Crystal, System, Method, Remark, (+1/-1) charge transition level above the VBM of amorphous ZrO2 [eV]
interstitial H atom in the vicinity of the a-ZrO2/a-Al2O3 interface, "2.2 Å inside a-Al2O3 from interface 1, coordinated by 1 O (q = +1) or 1 Al (q = -1)", DFT (r2SCAN), one site in one model; the same calculation in HSE06 missed its lab check, 3.33